First-principles data

Within r²SCAN+D3(BJ), the V_Zn[0] defect (site 1 of 2) in ordered Mg0.5Zn0.5O (P-42_1m) (32-atom cell, from the pure elements) is found to have an E_f of 6.37 eV.